First-principles data

r2SCAN+SOC run on Mg2ScTiIr2Zn2 in P-4m2 finished: formation energy per atom = -0.53 eV atom⁻¹
LDA run on Ag3Sn in P63/mmc, -1.6% biaxial strain in the (10-10) plane (remark: doubtful) finished: DOS within ~0.2 eV of EF = 0.268 states/eV per atom
LAK run on ordered Sn0.2Ge0.8S in Immm (remark: doubtful: it includes the strain energy of another functional's geometry) finished: formation energy per atom = -0.11 eV atom⁻¹
r2SCAN+D3(BJ) run on Mo3ReS6Te2 in Cm, under 2 GPa finished: atomic volume = 19.0 Å³/atom
LDA run on TaSn2S6 in R-3 finished: DOS within ~0.2 eV of EF = 0.231 states/eV per atom
r²SCAN run on TiB in Pnma, +3% uniaxial strain along [100] finished: DOS within ~0.2 eV of EF = 0.460 states/eV per atom, strain energy per atom = 11.44 meV per atom, longitudinal stress in uniaxial tension (+) or compression (−) = 11.46 GPa
r²SCAN run on Hf4Mn2Fe3Co3 in R-3m finished: DOS within ~0.4 eV of EF = 0.657 states/eV per atom, spin polarization P close to the Fermi level = -7.96 %, maximum atom-resolved spin moment = 2.555 μ_B
r²SCAN run on In3GaNAs3 in R3m, under 2 GPa finished: atomic volume = 23.4 Å³/atom
PBEsol run on CdO in Fm-3m finished: DOS within ~0.2 eV of EF = 0.235 states/eV per atom, avg. Fermi velocity vF = 2.388 10⁵ m/s, polycrystalline shear modulus in the Voigt-Reuss-Hill approximation = 48.26 GPa, Young's modulus E in the Hill approximation = 130.4 GPa, single-crystal elastic constant C11 = 214.4 GPa, single-crystal elastic constant C12 = 111.5 GPa
r2SCAN+rVV10 run on TaSn2S2Se4 in C2/m finished: DOS within ~0.2 eV of EF = 0.184 states/eV per atom
PBEsol run on Mn3Ir4Ga in Pmmm, -0.8% biaxial strain in the (001) plane (remark: doubtful) finished: magnetic moment per atom = 0.42 μB/atom
SevenNet-l3i5 (machine-learned potential) run on Ir3PtNi2 in P3m1 finished: single-crystal elastic constant C44 = 74.21 GPa, νH = 0.349, longitudinal sound velocity vl (polycrystalline) = 4.630 km s⁻¹, transverse wave speed cT in a polycrystalline solid = 2.228 km s⁻¹, elastic-constant Debye temperature TD = 309.9 K
PET-OMat-S (machine-learned potential) run on MgAg2TiSe4 in I-4 finished: atomic volume = 26.7 Å³/atom
r²SCAN run on Pd3Ni3GeSi5 in P4mm, -3.6% uniaxial strain along [110] finished: mean lateral strain ε_lat = 0.865 %
LDA run on CaCoC in P4/nmm finished: calculated VBM–CBM gap = 0.00 eV
r2SCAN+rVV10 run on Fe2Co5 in R-3m finished: magnetic moment per atom = 2.09 μB/atom